DFT results

1. CoSi on an In2AsP(110) substrate: r2SCAN with HSE06 band edges (remark: this method failed a lab check: a barrier's change between two contacts on one III–V crystal; this method failed a lab check: a barrier's change between two nitrides or other such compounds on Si or Ge) n-SBH -0.0494 eV, p-SBH 0.800 eV
2. Al2SiO5(101) with a Ni(111) overlayer: r2SCAN+rVV10 with HSE06 band edges n-SBH 3.12 eV
3. Na(100) (Im-3m) on YPtSb(100) (F-43m): r2SCAN+rVV10 with HSE06 band edges (remark: this method failed a lab check: a barrier's change between two metals on one substrate) n-SBH 0.660 eV, p-SBH -0.0173 eV
4. Ta2O5(100) with a Co(0001) overlayer: r2SCAN+rVV10 with HSE06 band edges n-SBH 1.00 eV
5. InTe(100) (Fm-3m) on AlInP2(001) (P-4m2) [zincblende (100)], coincidence cell 2: r2SCAN+rVV10 with HSE06 band edges (remark: this method failed a lab check: a barrier's change between two metals on one substrate) n-SBH 1.47 eV, p-SBH 0.716 eV
6. Pd(100) (Fm-3m) on Tl2PtCl6(100) (Fm-3m), coincidence cell 3: r2SCAN+rVV10 with HSE06 band edges (remark: this method failed a lab check: a barrier's change between two metals on one substrate) n-SBH 0.488 eV, p-SBH 2.07 eV
7. monolayer GeSe contacted by Ir(111): r2SCAN+rVV10 with HSE06 band edges (remark: this method failed a lab check: a barrier's change between two contacts, against spectra) n-SBH 0.933 eV, p-SBH 0.938 eV
8. Y on a CdZnTe2(001) substrate: r2SCAN with HSE06 band edges (remark: this method failed a lab check: a barrier's change between two contacts on one III–V crystal; this method failed a lab check: a barrier's change between two nitrides or other such compounds on Si or Ge) n-SBH -0.0112 eV, p-SBH 1.49 eV
9. Pm-3m NiAl(111) on P21/m Zn3Mo2O9(001): r2SCAN+rVV10 with HSE06 band edges (remark: this method failed a lab check: a barrier's change between two metals on one substrate) n-SBH 1.18 eV, p-SBH 3.23 eV
10. NiSb(0001) (P6_3/mmc) on ScVO4(101) (I4_1/amd): r2SCAN+rVV10 with HSE06 band edges (remark: this method failed a lab check: a barrier's change between two metals on one substrate) n-SBH 0.338 eV, p-SBH 3.80 eV
11. Cu on a BeTe(001) substrate: r2SCAN with HSE06 band edges (remark: this method failed a lab check: a barrier's change between two contacts on one III–V crystal; this method failed a lab check: a barrier's change between two nitrides or other such compounds on Si or Ge) n-SBH 1.77 eV, p-SBH 0.641 eV
12. Au(110) (Fm-3m) on ScVO4(101) (I4_1/amd): r2SCAN+rVV10 with HSE06 band edges (remark: this method failed a lab check: a barrier's change between two metals on one substrate) n-SBH 1.17 eV, p-SBH 2.97 eV
13. Au(111) on SnO2(100) (rutile structure): r2SCAN+rVV10 with HSE06 band edges n-SBH -0.331 eV [observed: Au on SnO2: Schottky barrier for electrons 0.98 eV (298 K, photoresponse)]
14. NiAl(110) (Pm-3m) on GdNbO4(010) (C2/c), coincidence cell 2: r2SCAN+rVV10 with HSE06 band edges (remark: this method failed a lab check: a barrier's change between two metals on one substrate; 4f levels left out) n-SBH 0.640 eV, p-SBH 4.55 eV
15. P6/mmm TaB2(0001) on Fm-3m SrO(100): r2SCAN+rVV10 with HSE06 band edges (remark: this method failed a lab check: a barrier's change between two metals on one substrate) n-SBH 0.309 eV, p-SBH 4.47 eV
16. TiSi2(021) (Cmcm) on YAlO3(100) (Pnma), coincidence cell 2: r2SCAN+rVV10 with HSE06 band edges (remark: this method failed a lab check: a barrier's change between two metals on one substrate) n-SBH 2.92 eV, p-SBH 4.43 eV
17. HoTe(100) (Fm-3m) on KCl(100) (Fm-3m), coincidence cell 2: r2SCAN+rVV10 with HSE06 band edges (remark: this method failed a lab check: a barrier's change between two metals on one substrate; 4f levels left out) n-SBH 1.60 eV, p-SBH 4.99 eV
18. Pt(111) (Fm-3m) on RbAgO(110) (I4/mmm): r2SCAN+rVV10 with HSE06 band edges (remark: this method failed a lab check: a barrier's change between two metals on one substrate) n-SBH 1.18 eV, p-SBH 1.70 eV
19. Dy(10-10) (P6_3/mmc) on ZrSiO4(100) (I4_1/amd): r2SCAN+rVV10 with HSE06 band edges (remark: this method failed a lab check: a barrier's change between two metals on one substrate; 4f levels left out) n-SBH 0.979 eV, p-SBH 5.51 eV
20. V(100) (Im-3m) on ZrSe3(001) (P2_1/m): r2SCAN+rVV10 with HSE06 band edges (remark: this method failed a lab check: a barrier's change between two metals on one substrate) n-SBH 0.0695 eV, p-SBH 0.877 eV
21. Sr(10-10) (P6_3/mmc) on PbF2(111) (Fm-3m), coincidence cell 2: r2SCAN+rVV10 with HSE06 band edges (remark: this method failed a lab check: a barrier's change between two metals on one substrate) n-SBH 0.898 eV, p-SBH 4.53 eV
22. TaB2(0001) (P6/mmm) on PdF4(100) (Fdd2): r2SCAN+rVV10 with HSE06 band edges (remark: this method failed a lab check: a barrier's change between two metals on one substrate) n-SBH 1.51 eV, p-SBH 1.45 eV
23. Yb on a CdS(000-1) substrate: r2SCAN with HSE06 band edges (remark: this method failed a lab check: a barrier's change between two contacts on one III–V crystal; this method failed a lab check: a barrier's change between two nitrides or other such compounds on Si or Ge) n-SBH 0.126 eV, p-SBH 2.04 eV
24. FePt(100) (P4/mmm) on YNiBi(110) (F-43m): r2SCAN+rVV10 with HSE06 band edges (remark: this method failed a lab check: a barrier's change between two metals on one substrate) n-SBH 0.261 eV, p-SBH -0.0416 eV
25. CoGa(110) (Pm-3m) on LuTaO4(010) (P2/c): r2SCAN+rVV10 with HSE06 band edges (remark: this method failed a lab check: a barrier's change between two metals on one substrate) n-SBH 1.18 eV, p-SBH 4.53 eV
26. SrPd5(10-10) (P6/mmm) on BaMoO4(001) (I4_1/a): r2SCAN+rVV10 with HSE06 band edges (remark: this method failed a lab check: a barrier's change between two metals on one substrate) n-SBH 0.629 eV, p-SBH 4.90 eV
27. Pt(110) (Fm-3m) on ZnSe(110) (F-43m): r2SCAN+rVV10 with HSE06 band edges (remark: this method failed a lab check: a barrier's change between two metals on one substrate) n-SBH 1.22 eV, p-SBH 1.12 eV [observed: Pt on ZnSe: Schottky barrier for electrons 1.4 eV (298 K, vacuum-cleaved surface, photoresponse)]
28. Au(111) (Fm-3m) on Ca3VN3(010) (Cmcm): r2SCAN+rVV10 with HSE06 band edges (remark: this method failed a lab check: a barrier's change between two metals on one substrate) n-SBH 1.45 eV, p-SBH 0.453 eV
29. Au(100) (Fm-3m) on CaTe(100) (Fm-3m), coincidence cell 2: r2SCAN+rVV10 with HSE06 band edges (remark: this method failed a lab check: a barrier's change between two metals on one substrate) n-SBH 1.04 eV, p-SBH 0.981 eV
30. Pnma Ni2Si(001) on C2/c SnNb2O6(100): r2SCAN+rVV10 with HSE06 band edges (remark: this method failed a lab check: a barrier's change between two metals on one substrate) n-SBH 0.914 eV, p-SBH 1.57 eV
31. Zr(10-10) (P6_3/mmc) on BeO(10-10) (P6_3mc): r2SCAN+rVV10 with HSE06 band edges (remark: this method failed a lab check: a barrier's change between two metals on one substrate) n-SBH 4.16 eV, p-SBH 5.43 eV
32. monolayer GeS contacted by Sb(0001): r2SCAN+rVV10 with HSE06 band edges (remark: this method failed a lab check: a barrier's change between two contacts, against spectra) n-SBH 1.14 eV, p-SBH 1.26 eV